Simulation summary

| Compound | Symmetry | Case | Theory | Remark | Result |
|---|---|---|---|---|---|
| N2O* → NO* + N* on Mo(110) precovered with 1.7 C6H6/nm² | - | 1.75 nm² cell | rev-vdW-DF2 | this method missed its lab check on clean surfaces' barriers; the barrier may be too high, as the path starts above the reactants' lowest state; the layer rearranges into a higher form than its reference, and a lower one may exist; a lower path, on which other bonds change too, may exist | ETS − E(separately adsorbed products) 2.94 eV; transition-state energy referenced to the vapor-phase reactant -2.23 eV |
| Si(100)-(2×1), with one Br on each dimer atom | - | etch step (*Si)2SiBr2 + HF(g) → (*Si)SiBr2F + *SiH (HF breaking the Si-Si back bond; once the site has reacted with 1 Br2), 1.18 nm² cell | transition-state theory on r²SCAN+rVV10 | this method missed its lab check on barriers; includes the strain of a crowded layer; one ligand starts as a bridge to another atom | log10 reaction rate (s⁻¹ per free site, from gas, 1 Torr, 25 °C) -22.0; log10 reaction rate (s⁻¹ per free site, from gas, 1 Torr, 250 °C) -11.6; log10 reaction rate (s⁻¹ per free site, from gas, 1 Torr, 600 °C) -5.9; decadic logarithm of the barrier-crossing rate constant in s⁻¹ from the adsorbed state at 25 °C -16.2; decadic logarithm of the barrier-crossing rate constant in s⁻¹ from the adsorbed state at 250 °C -4.6 |
| non-crystalline In–Ga–Zn oxide with [In]:[Ga]:[Zn] = 2:1:3 | - | O atom (neighbours Zn at 1.89 Å (which has 3 O), Zn at 1.93 Å (4 O), Zn at 2.06 Å (5 O), Zn at 2.14 Å (5 O); 2.22 Å from the defect) at an O vacancy with one H 3.5 Å away (charge 0; as H on metal; the missing O was bonded to 1 Ga and 3 Zn; the metals nearest to the vacant site are Zn at 1.6 Å, Zn at 2.0 Å, Zn at 2.0 Å, Zn at 2.2 Å and Zn at 3.2 Å) | r²SCAN | not checked against measurements; a learned potential made the glass; this form is never the stable one in HSE06 | oxygen-17 isotropic hyperfine coupling (HFC) -28.6 MHz; principal ¹⁷O hyperfine coupling constant of smallest magnitude -19.3 MHz; principal ¹⁷O hyperfine coupling constant of intermediate magnitude -19.6 MHz; largest-magnitude ¹⁷O A-tensor principal component -47.0 MHz |
| Si dangling bond with C, C, N back bonds plus an extra S, near the interface of nitrided SiO2 and 4H-SiC(11-20) | - | 0.7 Å into the 4H-SiC from interface 2 | HISS | one site in one model; the site was built around H, so may be tight; a lower structure may be missing; not checked against measurements | passivation reaction energy (negative if exothermic) exchanging atoms with orthorhombic S8 (Fermi level at mid-gap of 4H-SiC) -0.19 eV; passivation reaction energy (negative if exothermic) from H2S, releasing H2 (Fermi level at mid-gap of 4H-SiC) 0.31 eV |
| gaseous TiO(OH)2 | - | name: dihydroxooxotitanium | binary-encounter-Bethe (BEB) theory on G0W0 levels//ωB97X-D3(BJ) | not checked against measurements | maximum total electron-impact ionization cross section 9.36 Å²; electron energy at the ionization cross section maximum 92 eV |
| wurtzite GaN | - | B–Li defect pair (B_Ga–Li_Ga), net spin 1 μB at charge +1 and 0 μB at charge 0, in a metastable form at charge +1 | HSE06 + one-dimensional multiphonon theory | the same atoms are lower as another defect; from an extrapolated curve; such values missed their lab check badly, and real capture can be far faster | direct multiphonon-emission cross section for valence-band hole capture at 300 K, q = 0 7.3e-16 cm²; direct multiphonon-emission cross section for valence-band hole capture at 150 K, q = 0 9.8e-16 cm²; direct multiphonon-emission cross section for valence-band hole capture at 450 K, q = 0 6.3e-16 cm²; direct multiphonon rate coefficient for hole capture at T = 300 K into the defect with initial charge q = 0 7.4e-09 cm³/s; Ea(σp) near 300 K, q = 0 before capture -0.01 eV |
| wurtzite AlN | P63mc | Ca–Sc defect pair (Ca_Al–Sc_Al), charge +1, spin 1, about Cs symmetry, nucleus: Ca with 5 N at 2.18 to 2.75 Å, part of the defect, 2.22 Å from the atom with the most spin | DD-PBE0 on HSE06 geometries | - | calcium-43 NQCC -3.86 MHz; Voronoi spin population of the atom 0.100 electrons |
| amorphous In-Ga-Zn oxide (In:Ga:Zn = 3:1:1) | - | O atom (neighbours In at 2.20 Å (which has 6 O), In at 2.22 Å (6 O), In at 2.23 Å (5 O), In at 2.28 Å (5 O); 2.51 Å from the defect) at interstitial H (charge -1; as H on metal; nearest metals In at 1.9 Å, In at 1.9 Å, Ga at 3.2 Å, Ga at 3.3 Å and Ga at 3.3 Å) | r²SCAN | such values missed their lab check; a learned potential made the glass; usually not the lowest form at this charge | ¹⁷O quadrupole coupling C_Q (eQV_zz/h) 2.08 MHz; EFG tensor asymmetry 0.61 |
| hydroxylated rutile SnO2(110) with 4.7 terminal OH and 4.7 μ-OH per nm² | - | reaction O-H* + O-SnBr3* → (O)2SnBr2* + HBr (later ligand exchange; following O-H* + SnBr4 → O-SnBr3* + HBr; the grafted Sn is bonded to one O and one OH of the surface), 1.29 nm² cell | ωB97M-V//r²SCAN+rVV10 | not checked against measurements; sensitive to the slab's thickness | reaction energy to the separated products 1.41 eV; surface reaction energy excluding product desorption 1.12 eV; energy of desorption of the gaseous product 0.29 eV |
| a-SiBCN (8 at.% H, Si28B24N54C8H10 supercell) | - | reaction B-C + CH3OH → B-OCH3 + H-C of one molecule with one B-C bond, at one 1.42 Å bond picked for a low product, with the attacked B bonded to 1 N and 1 C, and the leaving C to 1 B and 2 Si at angles of 117° and 125° to the bond, before the molecule comes | r²SCAN+rVV10 | the glass is a bond-switching model | Bader effective charge of the B being attacked 2.06 e; atoms-in-molecules (AIM) net charge of the leaving carbon -2.62 e |
| V_O near the GeO2/Ge(111) interface | - | 0.6 Å into the amorphous GeO2 from interface 1, at a site bonded to 2 Ge | TASK | one site in one model; the same calculation in HSE06 missed its lab check | U_eff = E(q+1) + E(q−1) − 2E(q) at q = 0 2.57 eV; U_eff = E(q+1) + E(q−1) − 2E(q) at q = -1 0.07 eV |
| anatase (TiO2) | - | substitutional Co impurity at the Ti site, charge +2, spin 3/2, about C1 symmetry, nucleus: O with 1 Co at 1.76 Å and 2 Ti at 2.02 to 2.08 Å, 1.76 Å from the atom with the most spin | r²SCAN on HSE06 geometries | a lower, rearranged state exists; in a test radical the isotropic part was over 25% off the all-electron value | ¹⁷O hyperfine coupling (Axx + Ayy + Azz)/3 -9.96 MHz; anisotropic ¹⁷O hyperfine coupling constant b (A∥ = a + 2b) -13.8 MHz |
| second transition state in the aqueous cleavage of the Si-H bond of SiH(GeH3)2-H (a cluster model of SiGe) by NH2O⁻ | - | 3 further explicit waters, etchant at 1 mol/L, associative path; at this point: Si-H breaks and 2 H transfers | B3LYP-D4/C-PCM | - | length of the Si–H bond to the leaving group 2.124 Å; imag. freq. (abs. value) 651 cm-1 |
| single F-for-O substitution in a low-density model of amorphous InGaZnO4 at 5.53 g/cm³ | - | at an O site originally bonded to Ga at 1.86 Å, Zn at 1.96 Å, In at 2.11 Å | DD-PBE0 | a learned potential made the glass; not checked against measurements; one site in one model | Fermi level, counted upwards from the conduction band minimum, at which the ion takes two electrons and parts into a neutral O vacancy and a distant ion (charge +1) -0.03 eV |
| a free-standing (011) film of 10 cation layers cut from polar orthorhombic (Pca21) ZrO2 | - | polar axis c, bare | r²SCAN+rVV10 | this method missed its lab check; it may have no barrier to the lower form; only metastable | relaxation of the metal-layer spacing d_7,8 compared with the bulk crystal (first layer on the positive side of the polarization) -6.2 %; relaxation of the metal-layer spacing d_8,9 compared with the bulk crystal (first layer on the positive side of the polarization) 11.7 %; relaxation of the metal-layer spacing d_9,10 compared with the bulk crystal (first layer on the positive side of the polarization) -17.1 % |
| (CH3)3CNH2* dissociation into CH3C(CH2)(CH3)NH2* + H* on the Rh(111) surface at an acac coverage of 1.9 nm⁻² | - | 1.57 nm² cell, acac: acetylacetonate | harmonic transition-state theory on RPBE//rev-vdW-DF2 | may be too fast, as any rise to the separated fragments isn't counted; the reactant is unbound in this method, so this means little | log₁₀ of the forward rate constant kf (s⁻¹) at 200 °C 3.7; log₁₀ of the forward rate constant kf (s⁻¹) at 300 °C 5.3; log₁₀ of the forward rate constant kf (s⁻¹) at 400 °C 6.4 |